Computed values

Cu_Ni at the CSL interface between NiAl(110) and bcc Ta(110), A = 0.70 nm² per solute, coincidence lattice of 2:3 surface meshes, azimuthal rotation 0°, Ta strained by 0.1% and 0.1% / DFT (r2SCAN) (remark: not checked against measurements; an idealized interface, with no sites tried inside the Ta) / segregation energy from a substitutional site in bulk NiAl (negative if bound) (most stable site) -0.08 eV